{"compound": "NiSBr", "space_group": "No. 59", "method": "vdW-DF-cx", "volume [Å³/atom]": 19}
{"compound": "barium strontium copper oxide BaSrCu₄O₄", "space_group": "No. 119", "method": "MS2", "remark": "doubtful: it includes the strain energy of another functional's geometry", "formation energy [eV/atom]": -1.4}